Calculated properties

1. aq. H2O2 oxidation of GeH(SiH3)2-SiH3 (Ge-Si bond, SiGe cluster model), 3 further explicit waters, etchant at 1 mol/L, one-step oxidation: ωB97M-V/SMD//B3LYP-D4 (remark: this method missed its lab check; ωB97M-V's barriers for Ge and SiGe are far above those from measured etch rates) gas-phase electronic contribution to the activation free energy at 25 °C 81.7 kJ/mol, continuum solvation contribution to ΔG‡ at 25 °C -2.5 kJ/mol, zero-point energy contribution to the Gibbs free energy of activation at 25 °C -2.2 kJ/mol, thermal correction to ΔH‡ at 25 °C (ZPE not included) -2.4 kJ/mol, ΔG‡ − ΔH‡ at 25 °C (entropic term, −TΔS‡) 55.1 kJ/mol
2. Si, substitutional S impurity paired with a single vacancy (SSi–VSi), net spin 0 μB at charge 0 and 1 μB at charge -1: HSE06 + one-dimensional multiphonon theory (remark: the spin is unsure; the carrier changes its orbital on the way; such values missed their lab check badly, and real capture can be far faster) electron-capture cross section of the 0 charge state at 300 K, direct multiphonon process 3.6e-15 cm², electron-capture cross section of the 0 charge state at 150 K, direct multiphonon process 4.1e-15 cm², electron-capture cross section of the 0 charge state at 450 K, direct multiphonon process 2.9e-15 cm², C_n (300 K, direct multiphonon capture, defect charge q = 0 before capture) 7.5e-08 cm³/s, thermal activation energy of σ_n near 300 K, electron capture at q = 0 -0.01 eV
3. amorphous InGaZnO4 surface bearing 6.9 OH groups per nm², tricarbonyl(trimethylenemethane)ruthenium adsorbed, 1.16 nm² cell: transition-state theory on ωB97M-V//r2SCAN+rVV10 (remark: not checked against measurements; one patch of a glass that a learned potential made; the slab has a lower form) activation energy of non-dissociative desorption at 250 °C (Arrhenius) 0.69 eV, log10 of the molecular desorption rate constant in s⁻¹ at 150 °C 8.9, log10 of the molecular desorption rate constant in s⁻¹ at 250 °C 10.5, log10 of the molecular desorption rate constant in s⁻¹ at 350 °C 11.5, log10 of the molecular desorption rate constant in s⁻¹ at 450 °C 12.3
4. clean (101) face of TiO2 in the anatase structure, F atom (in F5Mo; bonded to Mo, and to Ti of the surface; one of 2 alike) of reacted MoF6 (split into F5Mo (on O and Ti) and F (on Ti)), coverage 0.86 per nm²: r2SCAN ΔSCF on r2SCAN+rVV10 geometries (remark: its lab check passed, but had no case like this; other products may be lower) fluorine 1s ionisation energy referred to the adsorbate-free surface's vacuum level after calibration against a single measured line 690.85 eV
5. zincblende Si0.5Ge0.5 (F-43m), C substituting for Si paired with a Si vacancy (CSi–VSi), an ordered alloy, charge +1, spin 1/2, about Cs symmetry, nucleus: Ge with 1 C at 2.08 Å and 3 Si at 2.44 Å, 3.41 Å from the atom with the most spin: r2SCAN on HSE06 geometries (remark: sensitive to the k-mesh) net spin within the atom's Voronoi cell 0.019 electrons
6. AlMe2Cl adsorbed on Ge(110), with one H on each top Ge atom, coverage 0.74 per nm², intact: ωB97M-V//r2SCAN+rVV10 (remark: not checked against measurements; counts from the monomer, though the vapour can be largely dimers) E_ad (negative values indicate attraction to the surface) -0.56 eV
7. cyclo[CH2CH2CH2CHCH]* + * → cyclo[CH2CH2CHCHCH]* + H* over Rh(211): RPBE//rev-vdW-DF2 (remark: not checked against measurements) ΔE of reaction with adsorbates at infinite separation -0.24 eV
8. aniline adsorbed on TiN(111), with a full layer of O in the places of the next N, and H on one O in three, coverage 1.08 per nm², intact: r2SCAN+rVV10 (remark: an idealized termination) substrate deformation energy E_def,sub 0.07 eV, adsorbate strain energy (distortion/interaction analysis) 0.02 eV, interaction energy of the deformed adsorbate and surface -1.00 eV, non-local van der Waals contribution to the adsorption energy -0.42 eV
9. the (-311) twin boundary in monoclinic HfO2: GGA-PBEsol (remark: from thin grains and few k-points, so it can be tenths of an eV off; the two grains' band edges are offset, which narrows the gap) highest occupied level relative to the bulk valence band maximum 0.12 eV, lowest unoccupied level minus the bulk CBM -0.06 eV
10. gas-phase dissociative electron attachment e⁻ + AlH3(NEtMe2) → AlH2(NEtMe2)⁻ + H: ωB97M-V//ωB97X-D3(BJ) (remark: not checked against measurements) thermodynamic threshold energy at 0 K 3.46 eV
11. Ru(0001)-p(2×2)-O (θ = 1/4, hcp sites), surface Ru atom (bonded to 9 Ru, and to C of the adsorbate; 1.2 Å below the adsorbate-free surface's top heavy atom) beside reacted HfCp2Me2 (split into C11H13Hf (on O) and CH3 (on Ru)), coverage 0.99 per nm²: PBEsol ΔSCF on r2SCAN+rVV10 geometries (remark: its lab check passed, but had no case like this; other products may be lower) Ru 3d5/2 binding energy (referenced to the Fermi level, calibrated to one measured line) 279.68 eV, Ru 3d5/2 core-level shift with respect to the substrate line -0.32 eV
12. aqueous reaction HF + H4O7Si4 (SMILES O[Si]12O[SiH]3O[SiH](O[SiH](O3)O1)O2) → H5FO7Si4 (SMILES O[SiH]1O[SiH]2O[SiH](O1)O[Si](O)(F)O2), undissociated molecules at 1 mol/L in pure water, no explicit solvent: DLPNO-CCSD(T)/CBS//B3LYP-D4 plus ωB97M-V/SMD solvation (remark: checked against only a few measurements; the continuum hydrates HF too weakly) G(products) − G(reactants) at 25 °C -81.4 kJ/mol
13. bare Cu(111), one impact of a neutral 50 eV Ar atom, incident along the normal, aimed at a point 0.1 Å from the highest Cu atom, on a line that passes 0.10 Å from Cu at the top and 1.36 Å from Cu 2.1 Å below the top, slab at 0 K, depths below the host's highest atom, negative above it: r2SCAN molecular dynamics (remark: one trajectory, not a mean) projectile–nearest-atom separation at 0.8 fs 3.97 Å, projectile–nearest-atom separation at 5 fs 3.32 Å, projectile–nearest-atom separation at 9.2 fs 2.67 Å, projectile–nearest-atom separation at 13.4 fs 2.03 Å, projectile–nearest-atom separation at 17.8 fs 1.41 Å, projectile–nearest-atom separation at 20.9 fs 1.23 Å
14. α-AlF3(01-12) (CN = 5 site), ligand transfer F* + SiCl4 → Cl* + SiFCl3, which hands Cl to a top Al atom (originally bonded to 5 F), 1.92 nm² cell: transition-state theory on ωB97M-V//r2SCAN+rVV10 (remark: r2SCAN+rVV10 missed its lab check on barriers; the products lie above the transition state) log10 of the pseudo-first-order rate constant in s⁻¹ per free site, from the gas at 1 Torr and 150 °C 4.4, log10 of the pseudo-first-order rate constant in s⁻¹ per free site, from the gas at 1 Torr and 250 °C 3.6, log10 of the pseudo-first-order rate constant in s⁻¹ per free site, from the gas at 1 Torr and 350 °C 3.1, log10 k (k in s⁻¹) at 150 °C, starting from the adsorbed state 8.7, log10 k (k in s⁻¹) at 250 °C, starting from the adsorbed state 9.3, log10 k (k in s⁻¹) at 350 °C, starting from the adsorbed state 9.7
15. gas-phase dissociative ionization e⁻ + Bi(NMe2)3 → Bi(NMe2)2 + NMe2⁺ + 2 e⁻: ωB97M-V//ωB97X-D3(BJ) (remark: not checked against measurements; a ground state's spin is unsure; the ion is taken intact, though it has a lower isomer) thermodynamic threshold energy at 0 K 10.75 eV
16. OH-terminated SiO2(101) (α-cristobalite, single silanols, 4.9 OH nm⁻²), etch step (*O)2HfF2 + H2O(g) → (*O)HfF2(OH) + *OH (H2O breaking the Hf-O back bond; once the site has reacted with 1 HF; Hf in place of the reacting Si atom; the site also has a dative bond to *OH), 1.63 nm² cell: r2SCAN+rVV10 (remark: not checked against measurements; other bonds change too) reaction energy E_rxn of product formation at the best site located, referenced to infinitely separated reactants -0.33 eV
17. zincblende SiC, P substituting for Si (PSi), charge +1, no free-carrier scattering, 1e20 defects/cm³: r2SCAN + T-matrix and Boltzmann transport (remark: this method missed its lab check on dopants that give free carriers) average phonon-defect scattering rate at 2 THz due to the mass difference only 0.00071 ns⁻¹, average phonon-defect scattering rate at 3 THz due to the mass difference only 0.0039 ns⁻¹, average phonon-defect scattering rate at 4 THz due to the mass difference only 0.014 ns⁻¹, average phonon-defect scattering rate at 6 THz due to the mass difference only 0.10 ns⁻¹, average phonon-defect scattering rate at 8 THz due to the mass difference only 0.64 ns⁻¹, average phonon-defect scattering rate at 12 THz due to the mass difference only 2.2 ns⁻¹
18. perovskite-phase SrSnO3, (001) film at -3% biaxial strain, space group I4/mcm: r2SCAN+rVV10 (remark: not checked against measurements) average Sr bond length 2.680 Å, shortest nearest-neighbour bond length at Sr sites 2.562 Å, effective number of neighbours coordinating strontium 8.9, maximum displacement d_max of Sr from its ideal site 0.00 Å, average Sn bond length 2.034 Å, shortest nearest-neighbour bond length at Sn sites 2.014 Å
19. amorphous InZnO_x (In/Zn = 5/1), O atom (bonded to 3 In and 1 Zn; 2.75 Å from the defect) at interstitial H (charge -1; as H on metal; nearest metals In at 1.9 Å, In at 1.9 Å, In at 2.1 Å, In at 3.0 Å and In at 3.2 Å): r²SCAN (remark: such values missed their lab check; a learned potential made the glass; usually not the lowest form at this charge) oxygen-17 quadrupolar coupling C_Q 2.67 MHz, η_Q 0.73
20. amorphous Ga-Zn oxide (Ga:Zn = 2:1), O atom (bonded to 2 Ga and 1 Zn at 1.80 to 2.02 Å), defect-free, quenched sample 1: HSE06 on r2SCAN geometries (remark: such values missed their lab check; a learned potential made the glass) oxygen-17 quadrupolar coupling C_Q 5.02 MHz
21. Mo(110) (clean surface), N atom (in C6H6N; bonded to H and C, and to 2 Mo of the surface) of the adsorbed product of the step aniline → NHPh* + H* (aniline dissociates at a bond to H), coverage 0.89 per nm²: r2SCAN+rVV10 (remark: the product may have lower forms) d_N-H 1.02 Å, d_N-C 1.41 Å, min. N-Mo bond length (to surface) 2.22 Å, maximum N–Mo bond distance to the substrate 2.23 Å, vertical distance above the highest heavy atom of the adsorbate-free surface 1.8 Å
22. hydroxylated (010) surface of β-Ga2O3 with OH densities of 5.8 nm⁻² (terminal) and 5.8 nm⁻² (bridging), C atom (in C9H24HfN3; bonded to 2 H, N and C; one of 3 alike) of the adsorbed product of the step O-H* + Hf(NEtMe)4 → O-Hf(NEtMe)3* + HNEtMe, coverage 0.73 per nm²: r2SCAN+rVV10 (remark: the product may have lower forms) shortest C–H bond 1.09 Å, longest C–H bond length 1.10 Å, d_C-N 1.46 Å, d(C–C) 1.53 Å, vertical distance above the highest heavy atom of the adsorbate-free surface 1.1 Å
23. a-InGaZnO (In:Ga:Zn = 1:3:2), O atom (bonded to 2 In and 2 Ga; 3.69 Å from the defect) at interstitial H (charge +1; as a hydroxyl; nearest metals Ga at 2.5 Å, Zn at 2.7 Å, In at 2.8 Å, Ga at 3.4 Å and Ga at 3.4 Å): HSE06 on r2SCAN geometries (remark: such values missed their lab check; a learned potential made the glass) oxygen-17 quadrupolar coupling C_Q 1.49 MHz
24. Cu2O (Pn-3m), Zr on Cu's site: HSE (remark: this charge state isn't settled) nearest-neighbour distance d_NN of Zr (neighbour: O), charge +3 2.00 Å, magnitude of the Zr displacement from its lattice site for defect charge +3 1.27 Å, nearest-neighbour distance d_NN of Zr (neighbour: O), charge +1 1.97 Å, magnitude of the Zr displacement from its lattice site for defect charge +1 1.63 Å
25. neutral Al atom interacting with a neutral Xe atom in vacuum, lowest electronic state found, head-on collision, by centre-of-mass energy: scalar-relativistic ωB97M-V (remark: not checked against measurements) distance of closest approach at 1000 eV 0.553 Å, distance of closest approach at 3000 eV 0.3698 Å
26. amorphous InZnO_x (In/Zn = 1/5), Zn atom (bonded to 5 O; 2.63 Å from the defect) at interstitial H (charge -1; as a hydroxyl; nearest metals Zn at 2.4 Å, Zn at 2.5 Å, Zn at 2.5 Å, Zn at 2.5 Å and Zn at 2.6 Å): r²SCAN (remark: not checked against measurements; a learned potential made the glass; it may ionize in a larger cell; metals trap two of the electrons, and in HSE06 such forms are almost never as stable as charge +1; without the cell's charged background, about 0.2 eV higher per unit of positive charge; with the core hole its sign may differ) initial-state Zn 1s core-level binding energy shift relative to the Zn average in the defect-free film -0.08 eV, defect-induced initial-state shift in the Zn 1s binding energy of the same atom 0.13 eV
27. second transition state in the aqueous cleavage of the Si-N bond of Si(NHSiH3)2(OH)-NHSiH3 (a cluster model of silicon nitride) by NH2OH (by its O), 3 further explicit waters, etchant at 1 mol/L, associative path; at this point: H transfer: ωB97M-V/SMD//B3LYP-D4 Wiberg bond index of the Si–N bond to the leaving group 0.79, IAO-derived charge of the silicon center 1.72 e, intrinsic atomic orbital (IAO) charge of the departing nitrogen -1.16 e
28. sapphire (Al2O3), N substituting for O paired with N substituting for O (NO–NO), charge +2, spin 1, about C1 symmetry: DD-PBE0 on HSE06 geometries total spin population on the Al atoms 0.18 electrons, total spin population on the N atoms 1.62 electrons, total spin population on the O atoms 0.20 electrons
29. HF-assisted hydrolysis of the Si–F bond in Si(OH)2F-F in aqueous solution, 3 further explicit waters, etchant at 1 mol/L, associative path: LC-ωPBE-D3(BJ)/SMD//B3LYP-D4 (remark: this method missed its lab check; the change with temperature is unreliable) log10(k_Eyring/s⁻¹) per bond at 80 °C with 1 mol/L etchant 3.0
30. bare tetragonal W2N(001), of the β-Mo2N type: RPBE on r2SCAN+rVV10 geometries (remark: the surface is metastable, as it has a lower form) work function 3.70 eV
31. neutral Be atom interacting with a neutral O atom in vacuum, lowest electronic state found, classical scattering by the repulsive part of the potential, by centre-of-mass energy: scalar-relativistic CCSD(T) (remark: not checked against measurements; less sure, as one determinant describes the pair poorly) σ_m at 3000 eV 0.0495 Å²
32. hexagonal La2O3, N substituting for O paired with an O vacancy (NO–VO), in its lowest form at each charge: DD-r2SCAN (remark: not checked against measurements) relaxation volume of the defect with charge +1, electron chemical potential at the VBM 3.9 Å³, Ω_rel for q = +1 with E_F at the conduction-band minimum 4.4 Å³, strain derivative of the defect formation energy, dE_f/dε, for biaxial tension in the (001) plane, q = +1, E_F at the VBM 32 meV/%, strain sensitivity of the defect formation energy under [100] uniaxial tensile stress, signed minimum over orientations (q = +1, Fermi level at VBM) -6 meV/%, upper limit over orientations of the formation energy vs. tensile strain slope, uniaxial stress along [100], charge +1, Fermi energy at the valence band edge 12 meV/%